Simulation summary

* O-site N dopant in low-density a-InGaZnO4 (4.75 g/cc): HSE06 (relaxed in HSE06) (remark: a learned potential made the glass; not checked against measurements, and a related check on crystals missed) standard deviation over sites of the effective correlation energy U 0.63 eV